| formula | space group | theory | formation energy per atom [eV per atom] | measured |
|---|---|---|---|---|
| Br2Mn | P-3 | r²SCANh | -1.34 | Br2Mn (hexagonal, P-3m1): formation enthalpy = -384.9 kJ/mol, or -1.33 eV/atom (298 K) |